Calculated properties

Task: estimate the r2SCAN+rVV10 result for a lone Ti atom adsorbed on Cu(111) with both in-plane lattice constants expanded by 1.5%.
Answer: shortest distance to an Cu atom at the most stable adsorption site 2.47 angstrom, Δz from the clean surface's topmost atom, at the most stable binding site 1.90 angstrom, q_Bader at the most stable adsorption site 0.96 e and absolute Hirshfeld spin moment of the adatom at its most stable site 1.89 μB